Calculated properties

We ran DFT (r2SCAN) on V_Si near the SiO2/4H-SiC(1-100) interface (distance to interface 1: 1.9 Å, within 4H-SiC, site coordination: 4 C) (remark: one site in one model; the defect moves or rebonds away from this site; its rebonding leaves an atom further out short of a bond; a broken-symmetry spin state; the same calculation in HSE06 missed its lab check) and found that its effective correlation energy U_eff at charge state +1 is 0.71 eV and its effective correlation energy U_eff at charge state 0 is 0.39 eV.
When an O vacancy near the monoclinic-ZrO2(001)/amorphous-SiO2 interface (depth 1.8 Å into m-ZrO2 measured from interface 2, 3 Zr neighbours) is calculated with hybrid DFT (HSE06) (remark: one site in one model; not converged with the cell's size; this method missed its lab check), the effective correlation energy U_eff at charge state +1 is 0.06 eV.
When interstitial-type O defect near the boundary of non-crystalline ZrO2 on non-crystalline Al2O3 (d = 2.7 Å from interface 1 into a-ZrO2, first shell: 1 Al / 1 O (charge +2), 3 Al (charge -2)) is calculated with hybrid DFT (HSE06) (remark: one site in one model; includes a wider rearrangement of the stack; the defect moves or rebonds away from this site; not converged with the cell's size; its depth differs with its charge; this method missed its lab check), the effective correlation energy U_eff at charge state 0 is 1.08 eV and the effective correlation energy U_eff at charge state -1 is -0.72 eV.
When H_i near the interface between amorphous SiO2 and β-Ga2O3(-201) (5.2 Å into the β-Ga2O3 from interface 1, bonded to 1 O at charge +1, bonded to 1 Ga at charge -1) is calculated with TASK (remark: one site in one model; the H stays a proton, with its electrons on the stack's own atoms; its depth differs with its charge; the same calculation in HSE06 missed its lab check), the effective correlation energy U_eff at charge state 0 is -2.18 eV.